Computed values

Compound  Symmetry  System  Theory  Result
GeH$_{3}$F$_{2}$NOS  P$\bar{1}$  under 0.5 GPa pressure  HSE06+D3  a-axis length 5.528 angstrom; lattice parameter b 6.839 angstrom; lattice parameter c 7.194 angstrom; theoretical density 2.430 g/cm3; nearest-neighbor distance averaged over all atoms 1.491 angstrom; mean distance d$_{avg}$ of the 3 nearest atoms from the Ge site 1.515 angstrom
CrAu2Ni  I-4m2  -  DFT-r2SCAN  formation energy per atom 0.00 eV/atom